Simulation summary

* wurtzite AlN with Zn on 25% of the cation sites and W on 8.33% of the cation sites, stress-free, one quasi-random Al32Zn12W4N48 cell: r2SCAN+rVV10 (remark: this method missed its lab check; the gap is narrow, which makes responses unsure) high-frequency dielectric constant perpendicular to the c axis 5.67, high-frequency dielectric constant parallel to the c axis 5.83